MnMo4B2Si in Fmmm was studied in PBEsol+DMFT (remark: not the ground state), where its largest lasting moment of a d shell in the paramagnet equals 1.901 μB and its largest instantaneous moment of a d shell equals 2.550 μB.

Within PBEsol+DMFT, a (001) surface slab of NiScMg (ca. 8 Å thick, in the ordered crystal's own setting, outermost Mg sites occupied by In) is found to have a largest lasting moment of a d shell in the paramagnet of 0.041 μB, a largest instantaneous moment of a d shell of 0.997 μB and a mass enhancement of the quasiparticles of 1.062.

Within PBEsol+DMFT, NiPtRh2 in P4/mmm is found to have a largest lasting moment of a d shell in the paramagnet of 0.366 μB and a largest instantaneous moment of a d shell of 1.290 μB.

Within PBEsol+DMFT, CoRh4 in C2/m is found to have a largest lasting moment of a d shell in the paramagnet of 0.916 μB, a largest instantaneous moment of a d shell of 1.728 μB and a mass enhancement of the quasiparticles of 1.673.

Within PBEsol+DMFT, RuO2 in C2/m is found to have a largest lasting moment of a d shell in the paramagnet of 0.681 μB, a largest instantaneous moment of a d shell of 1.739 μB and a mass enhancement of the quasiparticles of 1.626.

Within PBEsol+DMFT, Cr3Mn2Ta in Amm2 is found to have a largest lasting moment of a d shell in the paramagnet of 0.351 μB, a largest instantaneous moment of a d shell of 2.016 μB and a mass enhancement of the quasiparticles of 1.347.

A Pb_Co center in Heusler AlCo2Nb in Fm-3m (1/16 substitution) was studied in PBEsol+DMFT, where its largest lasting moment of a d shell in the paramagnet equals 0.653 μB and its largest instantaneous moment of a d shell equals 1.722 μB.

Within PBEsol+DMFT, a neutral Au vacancy (site 2 of 3) in MnAu3 in Fmmm (32-atom cell) is found to have a largest lasting moment of a d shell in the paramagnet of 3.991 μB and a largest instantaneous moment of a d shell of 4.062 μB.

perovskite CrScO3 was studied in PBEsol+DMFT (remark: not the ground state), where its largest lasting moment of a d shell in the paramagnet equals 2.878 μB and its largest instantaneous moment of a d shell equals 3.030 μB.

Within PBEsol+DMFT, H substituting for O (site 2 of 4) in CuSeO4 in P-1 (1 in 24) is found to have a largest lasting moment of a d shell in the paramagnet of 0.877 μB and a largest instantaneous moment of a d shell of 0.952 μB.

tetragonal MnN was studied in PBEsol+DMFT, where its largest lasting moment of a d shell in the paramagnet equals 3.710 μB and its largest instantaneous moment of a d shell equals 3.887 μB.

TaTi2 in P6/mmm was studied in PBEsol+DMFT, where its largest lasting moment of a d shell in the paramagnet equals 0.186 μB, its largest instantaneous moment of a d shell equals 1.660 μB and its mass enhancement of the quasiparticles equals 1.154.

PtTi2Si2 in P4/mbm was studied in PBEsol+DMFT, where its largest lasting moment of a d shell in the paramagnet equals 0.178 μB, its largest instantaneous moment of a d shell equals 1.649 μB and its mass enhancement of the quasiparticles equals 1.189.

CoAg2Cu2 in I4/mmm was studied in PBEsol+DMFT, where its largest lasting moment of a d shell in the paramagnet equals 1.494 μB, its largest instantaneous moment of a d shell equals 1.791 μB and its mass enhancement of the quasiparticles equals 5.542.

IrCo5Ni4 in P3m1 was studied in PBEsol+DMFT, where its largest lasting moment of a d shell in the paramagnet equals 0.830 μB and its largest instantaneous moment of a d shell equals 1.633 μB.

Within PBEsol+DMFT, Fe3ZrB2 in P6/mmm is found to have a largest lasting moment of a d shell in the paramagnet of 0.524 μB and a largest instantaneous moment of a d shell of 1.793 μB.